Computed values

Fe7TaO12 (Cc, monoclinic)
functional: r²SCAN with the gap of HSE06, with independent particles
film's extinction coefficient k at 193 nm: 1.28
film's refractive index n at 193 nm: 1.94

orthorhombic dicobalt silicide
functional: r²SCAN, with independent particles
film's extinction coefficient k at 193 nm: 1.84
film's refractive index n at 193 nm: 2.41
thickness for an optical density of 3 at 193 nm: 56 nm

MnNi4Al2Ge (R-3m, rhombohedral)
functional: r²SCAN, with independent particles
film's extinction coefficient k at 193 nm: 2.32
film's refractive index n at 193 nm: 2.01
thickness for an optical density of 3 at 193 nm: 45 nm

Bi5Se8 (F-43m)
functional: r²SCAN, with independent particles
film's extinction coefficient k at 193 nm: 1.77
film's refractive index n at 193 nm: 0.88
thickness for an optical density of 3 at 193 nm: 65 nm

sodium ditungstate (Na2W2O7) (P2_1, monoclinic)
functional: r²SCAN with the gap of HSE06, with independent particles
film's extinction coefficient k at 193 nm: 1.78
film's refractive index n at 193 nm: 2.26

NiIr2S4 (Fd-3m, cubic)
functional: r²SCAN, with independent particles
film's extinction coefficient k at 193 nm: 1.68
film's refractive index n at 193 nm: 2.46

YCuSi (P63/mmc)
functional: r²SCAN, with independent particles
film's extinction coefficient k at 193 nm: 2.05
film's refractive index n at 193 nm: 1.47
thickness for an optical density of 3 at 193 nm: 53 nm

CoN (F-43m)
functional: r²SCAN+rVV10, with independent particles
film's extinction coefficient k at 193 nm: 1.48
film's refractive index n at 193 nm: 1.17

Ga2Al4S9 (Cmc21)
functional: r²SCAN with the gap of HSE06, with independent particles
film's extinction coefficient k at 193 nm: 0.99
film's refractive index n at 193 nm: 2.62

CaMgZn4N4 (P-3m1)
functional: r²SCAN with the gap of HSE06, with independent particles
film's extinction coefficient k at 193 nm: 1.34
film's refractive index n at 193 nm: 2.27

IrGe (Pnma, orthorhombic)
functional: r²SCAN, with independent particles
film's extinction coefficient k at 193 nm: 2.48
film's refractive index n at 193 nm: 2.50
thickness for an optical density of 3 at 193 nm: 41 nm

Mg2CrTi2O8 (P2_1/c, monoclinic)
functional: r²SCAN+U with the gap of HSE06, with independent particles
film's extinction coefficient k at 193 nm: 1.31
film's refractive index n at 193 nm: 2.13